With MS1, we obtain for Ti substituting for Sc in MgLaSc2Pd4 (R-3m) (1 in 8) (remark: doubtful: it includes the strain energy of another functional's geometry) a substitution energy of 0.73 eV.

Calculations on an In atom occupying a Sb lattice site (site 2 of 2) in GST124 (#160) (1 in 8) with SevenNet-0 (machine-learned potential) (remark: doubtful: it includes the strain energy of another functional's geometry) yield a substitution energy of -0.36 eV.

With PBEsol, we obtain for a S atom occupying a Se lattice site (site 1 of 4) in Zn₃In₂Se₆ (#146) (1 in 18) a substitution energy of -0.16 eV.

With AM05, we obtain for a Sb atom occupying a Ti lattice site in Ruddlesden–Popper Sr₃Ti₂O₇ (1 in 8) (remark: doubtful: it includes the strain energy of another functional's geometry) a substitution energy of 7.48 eV.

Calculations on a Mn atom occupying a Ti lattice site (12-fold site) in Ti₆Ga₂P (#189) (1 in 18) with HSE06 yield a substitution energy of 2.32 eV.

With HSE06, we obtain for a Fe atom occupying a Sn lattice site in BaAg₂SnSe₃Te (#1) (1 in 4) (remark: doubtful: it includes the strain energy of another functional's geometry) a substitution energy of 0.65 eV.

Calculations on an Er atom occupying a Ti lattice site in monoclinic barium orthotitanate (1 in 4) with SevenNet-0 (machine-learned potential) yield a substitution energy of 2.93 eV.

Calculations on a Hg atom occupying a Ga lattice site (site 6 of 6) in In₂Ga₆P₇As (#160) (1 in 18) with WC (remark: doubtful: it includes the strain energy of another functional's geometry) yield a substitution energy of 1.62 eV.

With OFR2, we obtain for Rb substituting for Ba (12-fold site) in Ba8Sr6Ir (R-3) (1 in 16) (remark: doubtful: it includes the strain energy of another functional's geometry) a substitution energy of 0.32 eV.

With SevenNet-0 (machine-learned potential), we obtain for a Ti atom occupying an Y lattice site in Y₂ScAlN₄ (#12) (1 in 8) a substitution energy of -0.01 eV.

With r2SCAN, we obtain for Cd substituting for In (next to 10 In and 2 Y) in YIn7 (Fm-3m) (1 in 28) a substitution energy of 0.14 eV.

With r2SCAN, we obtain for Co substituting for Fe in Cs2RbFeF6 (Fm-3m) (1 in 4) (remark: doubtful: it includes the strain energy of another functional's geometry) a substitution energy of 1.94 eV.

Calculations on Al substituting for As in a sheet of SnAs (1 in 18) with PBEsol yield a substitution energy of 1.46 eV.

Calculations on a Ga atom occupying a Zn lattice site (9-fold site) in Y₃Zn₄Al₇ (#12) (1 in 12) with BEEF-vdW (remark: doubtful: it includes the strain energy of another functional's geometry) yield a substitution energy of -0.10 eV.

Calculations on a Ga atom occupying an In lattice site (site 1 of 3) in AuInBi (#156) (1 in 12) with HSE06 (remark: doubtful: it includes the strain energy of another functional's geometry) yield a substitution energy of 0.27 eV.

Calculations on a S atom occupying a Cl lattice site in cesium sodium iron chloride (#139) (1 in 18) with PET-OMat-S (machine-learned potential) yield a substitution energy of 2.42 eV.

With BEEF-vdW, we obtain for a K atom occupying a Ba lattice site in Ba₂IrO₄ (#139) (1 in 10) (remark: doubtful: it includes the strain energy of another functional's geometry) a substitution energy of 2.77 eV.

With r²SCAN+rVV10, we obtain for a Na atom occupying an Y lattice site in M'-yttrium tantalate (1 in 4) a substitution energy of 10.33 eV.

Calculations on Zn substituting for Mg (next to 3 Mg, 1 Pd and 3 Rh) in Mg6Rh2Pd (P-3m1) (1 in 24) with HSE06 yield a substitution energy of -0.12 eV.

With PBEsol, we obtain for Mn substituting for Sc in Ra2ScCuO4 (P4/mmm) (1 in 4) a substitution energy of 4.76 eV.

With r²SCAN+D3(BJ)-ATM, we obtain for V substituting for Si in CdSiSb2 (I-42d) (1 in 8) (remark: doubtful) a substitution energy of 0.69 eV.

Calculations on Cu substituting for Zn in V2Ir3Zn (P4/mmm) (1 in 4) with PET-OMAD-S (machine-learned potential) yield a substitution energy of 0.67 eV.

With r²SCAN+rVV10, we obtain for a Mo atom occupying a vanadium lattice site in NiVO₄ (#74) (1 in 6) (remark: doubtful: it includes the strain energy of another functional's geometry) a substitution energy of 0.75 eV.

With PBEsol, we obtain for a Zr atom occupying a Sc lattice site (site 3 of 3) in Sc₅Pt₄Sn (#123) (1 in 20) a substitution energy of 0.50 eV.

With TM, we obtain for a Ga atom occupying a Zn lattice site (next to 4 Al, 4 Ta and 4 Zn) in Ta₂Zn₃Al₃ (#47) (1 in 12) (remark: doubtful: it includes the strain energy of another functional's geometry) a substitution energy of 0.03 eV.

With HSE06, we obtain for Bi substituting for Sn (4-fold site) in Ca2Rh4GaSn3 (C222) (1 in 9) a substitution energy of 0.66 eV.

With BEEF-vdW, we obtain for a Cl atom occupying an O lattice site (site 3 of 3) in LaO₂ (#2) (1 in 18) (remark: doubtful: it includes the strain energy of another functional's geometry) a substitution energy of -0.54 eV.

Calculations on a Hf atom occupying a Ti lattice site in TiNbAlC (#164) (1 in 8) with r2SCAN (remark: doubtful) yield a substitution energy of 0.14 eV.

Calculations on a Ra atom occupying a K lattice site in perovskite potassium tantalum oxide (1 in 8) with HSE06 (remark: doubtful: it includes the strain energy of another functional's geometry) yield a substitution energy of -0.83 eV.

With r2SCAN, we obtain for a La atom occupying a Ba lattice site in BaPt₃ (#166) (1 in 8) a substitution energy of -0.41 eV.

With PET-OMat-S (machine-learned potential), we obtain for Si substituting for Ga (next to 3 As and 1 P) in Ga3Al3P2As4 (Pmm2) (1 in 6) a substitution energy of 0.99 eV.

Calculations on Ru substituting for Mg (4-fold site) in Mg2SiO4 (Cmc21) (1 in 12) with PBEsol yield a substitution energy of 6.43 eV.